Simulation summary

BiSeBr [P6₃mc], +2.25% (0001) biaxial strain / DFT-LDA / volume: 30.2 Å³ per atom